Computed values

r2SCAN meta-GGA run on Ti₄AuGaC₂ (P-6m2, no. 187), (11-20) slab, slab thickness = 7.6 Å finished: E_surf = 2.27 J/m2
HSE06 hybrid DFT run on Mo₅RuIrAl (Pmm2, no. 25), Ir(Ru)⁰ center, relative to the pure elements, supercell of 32 atoms (remark: doubtful: it includes the strain energy of another functional's geometry) finished: formation energy = -0.13 eV